compound; space group; case; method; remark; result
Ni4AlGe; Pmc21; Tl substituting for Al, 1 in 4; rev-vdW-DF2; -; DOS near EF (about ±0.4 eV) 0.546 states/eV per atom
Al4CuTi; I4/mmm; point defect Fe_Cu, 1 in 4; r²SCAN; -; "DOS near EF (about ±0.4 eV) 0.706 states/eV per atom; spin polarization near the Fermi level -4.27 %; total magnetic moment per cell 2.586 μ_B; largest atomic spin magnetic moment 2.526 μ_B"
BiGePt2; Pbcm; -; PBEsol; -; DOS near EF (about ±0.4 eV) 0.453 states/eV per atom
Mo3VS3Te5; P1; -; rVV10; doubtful: it relaxed to a cell whose proportions differ from the given one's by over 8%; DOS near EF (about ±0.4 eV) 0.364 states/eV per atom
Hf11In16Y; Cmmm; -; MS-PBEl; -; DOS near EF (about ±0.4 eV) 0.641 states/eV per atom
Ge3SiSn6; Cm; point defect V_Sn[0] (site 3 of 6), 30-atom cell; r²SCAN; -; DOS near EF (about ±0.4 eV) 0.243 states/eV per atom
Au2PdZn5; C2/m; point defect Pt_Pd, 1 in 4; r²SCAN; -; DOS near EF (about ±0.4 eV) 0.223 states/eV per atom
BaMnP2Rh; I-4m2; point defect Re_Mn, 1 in 5; HSEsol; -; DOS near EF (about ±0.4 eV) 0.315 states/eV per atom
AlCoPu; P-62m; point defect W_Pu, 1 in 9; PBEsol; doubtful; "DOS near EF (about ±0.4 eV) 1.895 states/eV per atom; spin polarization near the Fermi level 62.76 %; total magnetic moment per cell 35.08 μ_B; largest atomic spin magnetic moment 4.527 μ_B"
CaPd3Si2; Imm2; Hf substituting for Ca (site 2 of 2), 1 in 6; HSE12s; -; DOS near EF (about ±0.4 eV) 0.325 states/eV per atom
Ba2O6RuTa; P4/mmm; point defect P_O (next to 2 Ta), 1 in 24; PBEsol; -; "DOS near EF (about ±0.4 eV) 0.335 states/eV per atom; spin polarization near the Fermi level -20.34 %; total magnetic moment per cell 3.826 μ_B; largest atomic spin magnetic moment 0.597 μ_B"
C5HfNbTi3; I4mm; point defect Zr_Hf, 1 in 5; PBEsol; -; DOS near EF (about ±0.4 eV) 0.237 states/eV per atom
Sc5Fe2Cu; Fmmm; Ag substituting for Cu, 1 in 4; r²SCAN; -; DOS near EF (about ±0.4 eV) 1.064 states/eV per atom
YRu4P12; Im-3; Cl substituting for P, 1 in 24; HISS; -; DOS near EF (about ±0.4 eV) 0.074 states/eV per atom
Fe2GaO9Sr3; P-3m1; -; PBEsol; -; "DOS near EF (about ±0.4 eV) 0.259 states/eV per atom; spin polarization near the Fermi level -24.07 %; largest atomic spin magnetic moment 2.424 μ_B"
Mg2LaAg; F-43m; Y substituting for La, 1 in 8; HSE06; -; DOS near EF (about ±0.4 eV) 0.521 states/eV per atom
AlAs3Ga5N3; P3m1; point defect Sn_Ga (site 5 of 5), 1 in 15; r²SCAN; -; DOS near EF (about ±0.4 eV) 0.095 states/eV per atom
TaMo3S4Te4; Pm; I substituting for Te (site 3 of 4), 1 in 8; r²SCAN; -; DOS near EF (about ±0.4 eV) 0.230 states/eV per atom
Ag2Pd5Zr; I4/mmm; point defect Pd_Ag[0], 32-atom cell; SG4; -; DOS near EF (about ±0.4 eV) 0.393 states/eV per atom
Al5Ga4Zn; P-1; -; HSE06; -; DOS near EF (about ±0.4 eV) 0.318 states/eV per atom
Ge2Ir2LaMg; P-3m1; point defect Zr_La, 1 in 6; PBEsol; -; DOS near EF (about ±0.4 eV) 0.613 states/eV per atom
kotulskite (PdTe); P63/mmc; point defect Ru_Pd, 1 in 16; MS-PBEl; -; DOS near EF (about ±0.4 eV) 0.542 states/eV per atom
AsPSc2; R-3m; point defect Sb_P, 1 in 13; HSE06; -; DOS near EF (about ±0.4 eV) 0.095 states/eV per atom
Co3CuNi3; P63/m; -; r²SCAN; -; "DOS near EF (about ±0.4 eV) 0.931 states/eV per atom; spin polarization near the Fermi level -68.96 %; largest atomic spin magnetic moment 1.996 μ_B"